Simulation summary

Formula	Symmetry	System	Theory	Result
M'-type TaGdO4	-	point defect La(Ta), 1-in-4 replacement	DFT (PBEsol)	substitutional energy 4.39 eV
Sc5Si3	P63/mcm	point defect Mg(Sc) (15-fold site), 1-in-20 replacement	r2SCAN meta-GGA	unit cell dimension a 7.873 Å; unit-cell parameter c 5.855 Å; average nearest-neighbor distance at the 15-coordinate dopant site 3.258 Å; change in cell volume per atom -0.025 %
Ba2Se3	P-1	(010) face, 19.6 Å thin film	r2SCAN meta-GGA	ionization potential 3.54 eV
GeBi2S2Te2	R3m	atomically thin sheet, 1-layer-thick film	HSE06 hybrid DFT	calculated direct band gap 1.574 eV
Bi2MgO6	P42/mnm	point defect Pb(Bi), dopant: Pb, 25%	r2SCAN meta-GGA	maximum atom-resolved spin moment 0.112 Bohr magnetons
Ca3RhCu	Pmmn	(001) surface, 6.5 Å film	r²SCAN+SOC	WF 3.34 eV
Ta3HfSi2	Fmm2	(110) face, 8.8 Å thin film	HISS+SOC	calculated bandgap 0.00 eV
Pd2Au6Al	C2/m	-	vdW-DF3-opt2	electronic DOS in a window of about ±0.2 eV centered on the Fermi energy 0.315 states/eV per atom